LaGa4Am3O12 in Pm
functional: r²SCAN
average atomic basin volume of lanthanum from Bader analysis: 16.9 Å3
average atomic basin volume of gallium from Bader analysis: 6.7 Å3
average atomic basin volume of americium from Bader analysis: 16.7 Å3
average atomic basin volume of oxygen from Bader analysis: 11.5 Å3